DFT results

formula	system	method	remark	shortest adsorbate-surface H(ads)···Ti(surf) contact (non-bonded) [Å]
Ru(EtCp)2 adsorbed on TiN(111), with a full layer of NH in the places of the next N	coverage 0.68 per nm², intact	r2SCAN+rVV10	an idealized termination	3.09